Calculated properties

Task: estimate the WC result for Ag2InS2Se [No. 9] ((001) in-plane biaxial strain of +3%, no out-of-plane cell relaxation) (remark: doubtful: the average over energy may be far from the value at the Fermi level itself, and can even change the other way).
Answer: electronic DOS in a window of about ±0.4 eV centered on the Fermi energy 0.519 states/eV per atom

Task: estimate the DFT (PBEsol) result for B8Co3Ni5 [No. 8] (remark: doubtful: the average over energy may be far from the value at the Fermi level itself, and can even change the other way).
Answer: electronic DOS in a window of about ±0.4 eV centered on the Fermi energy 0.491 states/eV per atom

Q: What does DFT-LDA give for Fe4Hf3Zr [No. 139] (I4/mmm configuration, 50% heteroatomic pairs)?
A: The electronic DOS in a window of about ±0.4 eV centered on the Fermi energy is 0.662 states/eV per atom.

Task: estimate the v2-sregTM result for Nb3CrC2N2 [P3m1] (no spin).
Answer: electronic DOS in a window of about ±0.4 eV centered on the Fermi energy 0.566 states/eV per atom

Q: What does LDA (VWN) give for Cu4PbS4Se2Si [No. 8]?
A: The electronic DOS in a window of about ±0.4 eV centered on the Fermi energy is 0.339 states/eV per atom.

Q: What does rMS-RPBEl give for NiSbV [No. 194]?
A: The electronic DOS in a window of about ±0.4 eV centered on the Fermi energy is 0.805 states/eV per atom, the spin polarization near E_F is 14.38 % and the maximum spin magnetic moment on a single atom is 1.361 Bohr magnetons.

Q: What does r2SCAN meta-GGA give for Al4CoNb2 [No. 8] (spins antiparallel between neighbouring (010) planes)?
A: The electronic DOS in a window of about ±0.4 eV centered on the Fermi energy is 0.409 states/eV per atom, the maximum spin magnetic moment on a single atom is 1.411 Bohr magnetons and the energy relative to the ferromagnetically initialized state is -9.26 meV per Co atom.

Task: estimate the r2SCAN meta-GGA result for N2TaW [No. 164].
Answer: electronic DOS in a window of about ±0.4 eV centered on the Fermi energy 0.353 states/eV per atom

Task: estimate the vdW-DF-C09 result for Ag2Cu9Ni3Pt [No. 8].
Answer: electronic DOS in a window of about ±0.4 eV centered on the Fermi energy 0.670 states/eV per atom

Q: What does GAM give for Ta3MoN2 [P-3m1] (P-3m1 order with 25% unlike pairs)?
A: The electronic DOS in a window of about ±0.4 eV centered on the Fermi energy is 0.550 states/eV per atom.

Task: estimate the SCAN+rVV10 result for MgLa2Co2 [Cmmm] (spins ferromagnetic).
Answer: electronic DOS in a window of about ±0.4 eV centered on the Fermi energy 0.806 states/eV per atom, spin polarization near E_F -23.00 % and maximum spin magnetic moment on a single atom 1.344 Bohr magnetons

Task: estimate the DFT-LDA result for GeMnSe4 [No. 12] (spins antiparallel between neighbouring (010) planes).
Answer: electronic DOS in a window of about ±0.4 eV centered on the Fermi energy 0.432 states/eV per atom and maximum spin magnetic moment on a single atom 3.201 Bohr magnetons

Q: What does HSE12s give for Ti4NbW3Cu4 [P-1]?
A: The electronic DOS in a window of about ±0.4 eV centered on the Fermi energy is 0.536 states/eV per atom.

Q: What does MS2 give for Cr3Mo3Si2 [No. 148]?
A: The electronic DOS in a window of about ±0.4 eV centered on the Fermi energy is 0.598 states/eV per atom.

Task: estimate the DFT (PBEsol) result for CoFe4NiPt6 [No. 123] (pressurized to 6 GPa).
Answer: electronic DOS in a window of about ±0.4 eV centered on the Fermi energy 1.026 states/eV per atom, spin polarization near E_F -27.68 % and maximum spin magnetic moment on a single atom 2.844 Bohr magnetons

Task: estimate the rVV10 result for MnSe5Ta [No. 11] (treated as non-magnetic).
Answer: electronic DOS in a window of about ±0.4 eV centered on the Fermi energy 0.547 states/eV per atom and energy relative to the FM-initialized state 415.9 meV per Mn atom